Calculated properties

Crystal  Method  Remark  Result
amorphous Zr0.8Sm0.2O1.38N0.35 deposited on 4H-SiC  r²SCAN with hybrid band edges  a learned potential made the glass; 4f levels left out  barrier height for holes going from 4H-SiC to Zr0.8Sm0.2O1.38N0.35 1.225 eV
SrGeO3/LaxBi1−xAlO3 (x = 0.5) heterostructure (substrate: SrGeO3(001))  a dielectric-dependent hybrid + SOC  this method failed a lab check: barrier for electrons  barrier height for electrons going from SrGeO3 to La0.5Bi0.5AlO3 2.084 eV
P6/mmm NbAu2 (10-11)/P2_1/m HfS3 (001) interface  r²SCAN+rVV10  this method failed a lab check: work of separation  W_sep 1.11 J/m^2
Fm-3m ThSe (100)/P6_3/mmc Hf (10-11) interface  r²SCAN+rVV10  -  W_sep 2.16 J/m^2; shortest distance across the interface 2.80 Å; ΔΦ (ThSe relative to Hf) -1.36 eV